Simulation summary

hexagonal ScNb2B6 in P6/mmm by EV93 → density of states within about 0.2 eV of the Fermi level 0.220 states/eV per atom